We ran r²SCAN+rVV10 on O6SnSr4 (space group R-3c) and found that its net magnetic moment μ is 0.0 μB/atom.